thermal ALD of NiSi on Ni/Si-terminated NiSi(010) (axes b < a < c) from Ni(EtCp)2, then SiH4, doses: 10 Pa for 2 s then 100 Pa for 10 s, with 5 s purges by a mean-field microkinetic model on optB88-vdW//rev-vdW-DF2 (worse than guessing on published processes) (remark: this model missed its lab check; growth from the precursor alone may be false; the model has no sink for the precursor's carbon, so any that stays limits growth; no growth of NiSi; that may be false, as this functional puts deposition too far uphill) -> net Ni atom uptake per ALD cycle at 100 °C 0.037 atoms/nm², net Si atom uptake per ALD cycle at 100 °C 0.074 atoms/nm²
thermal ALD Ni from the aminoalkoxide Ni(dmap)2 with subsequent O2 exposures on Ni(111), doses: 10 Pa for 2 s then 100 Pa for 10 s, with 5 s purges, dmap: 1-dimethylamino-2-propoxide by a mean-field microkinetic model on r2SCAN+rVV10//rev-vdW-DF2 (worse than guessing on published processes) (remark: this model missed its lab check; the growth of metal is probably false, as such processes give oxides; the model has no sink for the precursor's carbon, so any that stays limits growth; saturation is unsure, as dense layers rebuild the surface; no growth of Ni, with solid NiO favoured; that may be false, as this functional puts deposition too far uphill) -> net Ni atom uptake per ALD cycle at 100 °C 0.00 atoms/nm²